Compound, Symmetry, Case, Method, Remark, Result, experiment
KGaPH, P3m1, -, TASK, doubtful, hole effective mass (harmonic mean over directions) 0.299 m_e, -
SnCd4Se5, I-4, (001) in-plane biaxial strain of +3%, GGA-PBEsol, -, E_strain 4.874 meV atom⁻¹; mean in-plane stress σ_∥ (positive = tensile) 0.854 GPa, -
MgZrCo, Cmcm, at 6 GPa, r²SCAN, -, calculated band gap E_g 0.0 eV, -
BaSrBiAsO6, R3, -, PET-OMat-S (machine-learned potential), -, cell volume per atom 15 Å³/atom, -
LaCuTe, P4/nmm, in the unit cell of LaAuTe, PET-OMat-S (machine-learned potential), -, lowest q = 0 optical phonon frequency ν_opt (minus sign if imaginary) -46.62 cm⁻¹, -
V2W, I4/mmm, -, r²SCAN, -, density 11.24 g/cm^3; mean nearest-neighbour (NN) spacing 2.630 angstrom; cell length a 3.050 angstrom; cell length c 9.078 angstrom; V-site bond length averaged over the 14 nearest neighbours 2.808 angstrom, -
Y4ZrAl5, P4/mmm, -, PET-OMat-S (machine-learned potential), without LO-TO splitting, highest phonon wavenumber at q = 0 (without LO–TO splitting) 257 cm⁻¹, -
zinc-blende GaAs, F-43m, (110) in-plane biaxial strain of +1%, DFT-LDA, doubtful: the gap is so narrow that the bands may be crossed or inverted, calculated minimum direct energy gap 0.126 eV, "unstrained GaAs (zincblende, F-43m): band gap 1.4 eV"
MgAs2O6, C2/m, -, r²SCAN, -, cell volume per atom 12 Å³/atom, -
Ta2NbRh, P4/mmm, -, r²SCAN, -, electronic density of states near the Fermi level (within about 0.2 eV) 0.689 states/eV per atom; avg. Fermi velocity v_F 4.206 10⁵ m/s, -
Ag2CdGeTe2Se2, C2, +1.5% biaxial strain in the (100) plane, HSE, -, calculated minimum direct energy gap 0.695 eV; E_strain 1.845 meV atom⁻¹; mean in-plane stress σ_∥ (positive = tensile) 0.659 GPa, -
Y2InGe, Amm2, -, HSE03+SOC, -, electronic density of states near the Fermi level (within about 0.2 eV) 0.587 states/eV per atom; avg. Fermi velocity v_F 4.020 10⁵ m/s, -